Simulation summary

DFT-PBEsol run on Mo₂Ta (Cmcm) finished: electronic DOS in a window of about ±0.2 eV centered on the Fermi energy = 0.452 states/eV per atom, Hill-averaged shear modulus G_H = 113.6 GPa, Young's modulus (Voigt–Reuss–Hill average) = 297.4 GPa
DFT (LDA) run on (001) NiLaSi₂ surface (Cmcm), 8.2-Å-thick slab finished: electronic DOS in a window of about ±0.2 eV centered on the Fermi energy = 0.635 states/eV per atom
DFT-PBE run on (100) InAgHf₄ surface (C2/m), 5.8-Å-thick slab finished: electronic DOS in a window of about ±0.2 eV centered on the Fermi energy = 2.479 states/eV per atom
PW91 run on (010) C54-TiSi₂ surface, 8.3-Å-thick slab finished: electronic DOS in a window of about ±0.2 eV centered on the Fermi energy = 0.534 states/eV per atom
DFT (LDA) run on (112̄0) GaInNSb surface (P3m1), 5.8-Å-thick slab (remark: doubtful) finished: electronic DOS in a window of about ±0.2 eV centered on the Fermi energy = 0.080 states/eV per atom
DFT (r2SCAN) run on Hf6CN5 (C2/m), (100) surface, 13.5 Å film finished: electronic DOS in a window of about ±0.2 eV centered on the Fermi energy = 0.244 states/eV per atom
DFT-PBEsol run on 4H-Ag (P63/mmc), (0001) surface, 7.0 Å film finished: electronic DOS in a window of about ±0.2 eV centered on the Fermi energy = 0.303 states/eV per atom
DFT-PBEsol run on TiVO4 (I-4m2), (100) surface, 7.5 Å film finished: electronic DOS in a window of about ±0.2 eV centered on the Fermi energy = 0.396 states/eV per atom, spin polarization around the Fermi energy = 75.46 %, highest spin moment of any atom = 1.040 μB
DFT-PBEsol run on (100) PdPtSi surface (C2/m), 13.1-Å-thick slab finished: electronic DOS in a window of about ±0.2 eV centered on the Fermi energy = 0.279 states/eV per atom
PBE+D3(BJ) run on HfSeTe (P3m1) finished: electronic DOS in a window of about ±0.2 eV centered on the Fermi energy = 0.220 states/eV per atom, average Fermi velocity = 4.163 10⁵ m/s
PBE+D4 run on CdAu, slab model of the (112̄0) surface, thickness ≈ 8 Å, Tl substituted for the outermost Cd (remark: doubtful) finished: electronic DOS in a window of about ±0.2 eV centered on the Fermi energy = 0.455 states/eV per atom
vdW-DF-C09 run on WTiO4 (Cmmm), (010) surface, 10.4 Å film finished: electronic DOS in a window of about ±0.2 eV centered on the Fermi energy = 0.667 states/eV per atom
DFT-PBE run on L11 PtCu (R-3m), (10-10) surface, 5.5 Å film finished: electronic DOS in a window of about ±0.2 eV centered on the Fermi energy = 0.861 states/eV per atom
DFT (r2SCAN) run on (111) Cu3Au-type ZnPt₃ surface, 4.5-Å-thick slab finished: electronic DOS in a window of about ±0.2 eV centered on the Fermi energy = 0.864 states/eV per atom
DFT-PBE run on (101̄0) VZrC₂ surface (R3̄m), 3.6-Å-thick slab finished: electronic DOS in a window of about ±0.2 eV centered on the Fermi energy = 0.382 states/eV per atom
DFT (r2SCAN) run on (010) TiNb₃O₈ surface (Cmmm), 3.5-Å-thick slab finished: electronic DOS in a window of about ±0.2 eV centered on the Fermi energy = 0.548 states/eV per atom
PW91 run on (110) LiInO surface (P4/mmm), 10.7-Å-thick slab finished: electronic DOS in a window of about ±0.2 eV centered on the Fermi energy = 0.185 states/eV per atom
DFT-PBE run on (100) Pd₂LaSb₂ surface (P4/nmm), 6.9-Å-thick slab finished: electronic DOS in a window of about ±0.2 eV centered on the Fermi energy = 0.481 states/eV per atom
revPBE run on orthorhombic NiGe (Pnma) finished: electronic DOS in a window of about ±0.2 eV centered on the Fermi energy = 0.271 states/eV per atom
vdW-DF-C09 run on (010) CoReP surface (Pnma), 7.6-Å-thick slab finished: electronic DOS in a window of about ±0.2 eV centered on the Fermi energy = 0.937 states/eV per atom
DFT-PBE run on AgCd (P-6m2) finished: electronic DOS in a window of about ±0.2 eV centered on the Fermi energy = 0.309 states/eV per atom, average Fermi velocity = 12.40 10⁵ m/s
DFT-PBE run on WSiC₂ (P3m1) finished: electronic DOS in a window of about ±0.2 eV centered on the Fermi energy = 0.380 states/eV per atom
DFT-PBEsol run on (001) rock-salt HfC surface, 9.2-Å-thick slab finished: electronic DOS in a window of about ±0.2 eV centered on the Fermi energy = 0.141 states/eV per atom
DFT-PBEsol run on (110) AlZrC₂ surface (P4/mmm), 6.8-Å-thick slab finished: electronic DOS in a window of about ±0.2 eV centered on the Fermi energy = 0.581 states/eV per atom
DFT-PBEsol run on MoWTa, slab model of the (100) surface, ~8 Å thick, indexed on the ordered crystal's axes, outermost Mo replaced by Re finished: electronic DOS in a window of about ±0.2 eV centered on the Fermi energy = 1.000 states/eV per atom
vdW-DF2 run on TaS2 (R-3m), sheet, 2 layers finished: electronic DOS in a window of about ±0.2 eV centered on the Fermi energy = 0.518 states/eV per atom
DFT-PBEsol run on AgPtMg₂ (P4/mmm) finished: electronic DOS in a window of about ±0.2 eV centered on the Fermi energy = 0.359 states/eV per atom, average Fermi velocity = 7.751 10⁵ m/s, Hill-averaged shear modulus G_H = 25.54 GPa, Young's modulus (Voigt–Reuss–Hill average) = 70.22 GPa, second-order elastic constant C11 = 101.6 GPa, second-order elastic constant C12 = 91.54 GPa
PBEsol+U run on K2NiF4-type CrSr₂O₄ finished: electronic DOS in a window of about ±0.2 eV centered on the Fermi energy = 0.296 states/eV per atom, spin polarization around the Fermi energy = 99.88 %, highest spin moment of any atom = 2.069 μB
DFT (LDA) run on (110) Ru₂WTi surface (P4/mmm), 6.3-Å-thick slab finished: electronic DOS in a window of about ±0.2 eV centered on the Fermi energy = 0.743 states/eV per atom
DFT (LDA) run on (010) PtGe₂ surface (Pnnm), 15.5-Å-thick slab finished: electronic DOS in a window of about ±0.2 eV centered on the Fermi energy = 0.454 states/eV per atom
DFT-PBEsol run on gray tin (Sn) finished: electronic DOS in a window of about ±0.2 eV centered on the Fermi energy = 0.070 states/eV per atom
DFT (r2SCAN) run on (110) FeMn surface (Pm3̄m), 3.9-Å-thick slab finished: electronic DOS in a window of about ±0.2 eV centered on the Fermi energy = 0.878 states/eV per atom, spin polarization around the Fermi energy = -63.20 %, highest spin moment of any atom = 3.716 μB